First-principles data

## zirconium mononitride (10$\bar{1}$0) surface (space group P6$_{3}$/mmc), 8.2 Å slab
PBE results
work function: 2.6 eV
expt.: ZrN (Fm-3m): work function = 3.9 eV

## yttrium calcium selenide (Y$_{2}$CaSe$_{4}$) (space group I4$_{1}$/amd), Hf atom occupying an Y lattice site, 1-in-8 replacement
PBE results
remark: doubtful: the moment doesn't fit the electron count, so bands are partly filled on this k-mesh
computed widest gap near the Fermi level: 1.938 eV
computed gap between filled and empty levels: 0.000 eV

## Al$_{4}$GeO$_{8}$ (space group C2/m), neutral O vacancy defect (next to 2 Al and 1 Ge), 26-atom cell, chemical potentials of the pure elements
PBEsol results
formation energy: 5.6 eV

## ZrSSe (space group P3m1), neutral S-on-Se antisite (site 1 of 3), 36-atom cell, chemical potentials of the pure elements
PBE+D3(BJ) results
formation energy: -0.5 eV

## ordered Sn$_{0.5}$Ge$_{0.5}$O$_{2}$ (001) surface (space group P2$_{1}$/c), 7.4 Å slab
HSE06@PBE results
ionization potential: 8.7 eV

## HgZn$_{5}$Se$_{2}$Te$_{4}$ (space group P3m1), Sb atom occupying a Te lattice site (site 3 of 4), with 25% antimony
PBEsol+D3(BJ) results
remark: doubtful
net spin moment of the cell: 0.100 μB
largest spin moment on one atom: 0.082 μB

## hafnium zirconium titanium oxide (HfZr$_{2}$TiO$_{8}$) (space group Pm)
PBEsol results
lattice constant a: 6.345 Å
lattice constant b: 3.945 Å
lattice constant c: 9.463 Å
density: 3.763 g/cm³
mean distance to the nearest neighbour: 1.933 Å
β of the conventional cell: 90.06 °

## hafnium metal, (10$\bar{1}$0) thin film, approximately 11 Å thick, with Zr on the outermost Hf sites
PBEsol results
work function: 3.2 eV